Simulation summary

With HSE06 on r2SCAN geometries, we obtain for a Ga atom (bonded to 4 O; 3.26 Å from the defect) at interstitial H (charge -1; as H on metal; nearest metals Zn at 1.8 Å, In at 1.9 Å, In at 2.8 Å, Zn at 3.1 Å and Ga at 3.3 Å) in amorphous In-Ga-Zn oxide (In:Ga:Zn = 3:1:2) (remark: such values missed their lab check; a learned potential made the glass; usually not the lowest form at this charge; the sign means little, as η is near 1) a ⁷¹Ga quadrupolar coupling constant C_Q of 14.4 MHz.